clean Si(001)-2×1, with one Sn atom just under the site, reaction AsH3(g) → AsH2* + H* (dissociative adsorption) at the two atoms of one dimer (bare Si and bare Si), 2.36 nm² cell / rev-vdW-DF2//r2SCAN+rVV10 (remark: not checked against measurements; the adsorbed state is at another site) / adsorption energy of the reactant before it reacts (negative values mean binding) -0.85 eV
bare W(110), reaction AlMe3 → AlMe2* + Me* (AlMe3 = trimethylaluminium), 1.13 nm² cell / optB88-vdW//r2SCAN+rVV10 (remark: not checked against measurements; other bonds change too) / reaction energy before product desorption, relative to the separated reactants, with the surface annealed -2.52 eV
MoSi2 (I4/mmm), free-standing 0.68 nm thick (110) film, 3 atomic layers, with 5.6 Cl atoms/nm² adsorbed in an ordered layer on the top face / r2SCAN meta-GGA / DOS at E_F per conductor atom 0.699 states/(eV atom)
a shorted capacitor of tetragonal (P4mm) KNbO3 (001) between Ru-ended RuAl(001) electrodes, 17 cation planes thick, ending in KO, CsCl-type RuAl strained to fit the film, abrupt single-domain model / RPBE on r2SCAN+rVV10 geometries (remark: the same calculation in r2SCAN+rVV10 missed its lab check; the electrode is strained by up to 5.8%; sensitive to the k-mesh; carriers spilled into the film in r2SCAN+rVV10, so barriers and fields reflect a pinned band edge, not the interface; includes any change in the interface's bonding) / change in electron Schottky barrier height on polarization reversal (P away from minus toward the electrode) 0.40 eV
diamond-cubic germanium, Ni(i) defect, lowest formation energy configuration for each q / DD-r2SCAN / relaxation volume of the defect with charge 0 7.2 Å^3 / slope of the defect formation energy versus biaxial strain in the (001) plane (tensile positive) for charge state 0 -43 meV/% / minimum ∂E_form/∂ε over orientations, uniaxial tension along [110] with lateral relaxation, charge state 0 -31 meV/% / rate of change of the formation energy with uniaxial-stress tensile strain along [110], q = 0, highest value over orientations -11 meV/%
Rh4 on S-deficient monolayer MoS2 (freestanding, one S vacancy per 16 top S sites), before reaction with the surface / HSE06+D3(BJ)//r2SCAN+rVV10 (remark: the same calculation in r2SCAN+rVV10 missed its lab check; rests on an intact structure that is metastable against reacting with the surface) / energy of the heaped or upright form less the flat-lying form 0.41 eV
hexagonal gallium nitride, Fe(Ga)-H(i) complex, charge 0, spin 2, about Cs symmetry, nucleus: N with 3 Ga at 1.92 to 1.94 Å and 1 Fe at 1.94 Å, 1.94 Å from the atom with the most spin / HSE06 hybrid DFT / ¹⁴N A-tensor eigenvalue of smallest magnitude 1.52 MHz / ¹⁴N A-tensor eigenvalue of intermediate magnitude 2.07 MHz / ¹⁴N HFC tensor principal value of greatest magnitude 3.32 MHz / core spin-polarisation contribution to the ¹⁴N Fermi contact term -1.05 MHz
Ru(0001) substrate with a pseudomorphic Rh coating / rev-vdW-DF2 (remark: the same calculation in r2SCAN+rVV10 missed its lab check on wetting) / formation energy per atom of monolayer 1 relative to the unstrained bulk metal (negative = wetting) -0.30 eV / formation energy per atom of monolayer 2 relative to the unstrained bulk metal 0.06 eV / formation energy per atom of monolayer 3 relative to the unstrained bulk metal 0.04 eV / areal energy cost of depositing the first monolayer from the bulk metal (negative if favorable) -0.75 J/m² / cohesive energy per atom of the first monolayer on the substrate, including film–substrate bonding, vs. free atoms (positive = bound) 6.41 eV / energy per atom for the first ML to go subsurface, under the outermost substrate layer 0.43 eV
substitutional Pd on one Al site 5.8 Å below the Al-terminated RuAl(100) surface / rev-vdW-DF2 / height h of Pd above the top atoms of the bare surface -5.77 Å / off-site relaxation distance of palladium 0.02 Å / distance between Pd and the closest Ru atom 2.61 Å / distance between Pd and the closest Al atom 2.97 Å / Bader effective charge of Pd -0.31 e / max. host atom displacement 0.05 Å
dissociative electron capture by gaseous RhClBr2 to give RhClBr + Br⁻ / CCSD(T)//ωB97X-D3(BJ) (remark: not checked against measurements; a ground state's spin is unsure) / thermochemical reaction threshold ΔE(0 K) -1.50 eV
diamond cubic silicon (#227), S(Si) defect, charge +1, spin 1/2, about C3v symmetry, nucleus: Si with 4 Si at 2.36 Å, 5.87 Å from the atom with the most spin, mean of 9 alike / PBEsol on HSE06 geometries / integrated spin magnetization in the atom's Voronoi volume 0.006 electrons
HZO (#7), Si(Hf)-O(i) complex, ordered alloy, lowest-energy configuration for each charge state / HSE06 hybrid DFT (remark: not checked against measurements) / thermodynamic transition level ε(+2/0) relative to the valence band maximum at a hydrostatic volumetric strain of -1.5% 1.204 eV / thermodynamic transition level ε(+2/0) relative to the valence band maximum at a hydrostatic volumetric strain of +1.5% 1.305 eV / ε(+2/0) − E_VBM at -2% biaxial (001) strain 1.283 eV / ε(+2/0) − E_VBM at +2% biaxial (001) strain 1.244 eV / defect level E(+2/0) − E_v, uniaxially stressed along [100] to -1% strain 1.222 eV / defect level E(+2/0) − E_v, uniaxially stressed along [100] to +1% strain 1.281 eV